Formula	Space group	System	Functional	Calculated energy gap [eV]	measured
Y3TlZnP4	P-43m	-1.6% biaxial strain in the (001) plane	HSE06@PBE	1.39	-
orthorhombic silver sulfide	Cmcm	(001) in-plane biaxial strain of -0.5%	HSE06	2.20	unstrained Ag2S (α, P21/c): band gap 0.9 eV (bulk, approximate value)
trigonal ordered W0.5Mo0.5Se0.5Te1.5	P3m1	-	r²SCAN	0.69	-
trigonal ordered Cd0.5Zn0.5Se0.5Te0.5	P3m1	(11-20) in-plane biaxial strain of +2.25%	PBE+D3(BJ)	0.49	-